First-principles data

Formula  Symmetry  Method  Interband ε2 (0.5 eV)  Interband ε2 (0.75 eV)  Interband ε2 (1 eV)  Interband ε2 (1.25 eV)  Interband ε2 (1.5 eV)  Interband ε2 (2 eV)
monoclinic Cu₅Au₂  C2/m  DFT (r2SCAN)  62  18  6.6  3.2  2.0  8.4
Sr3Au4In  Immm  DFT (r2SCAN)  42  24  15  9.6  8.6  6.7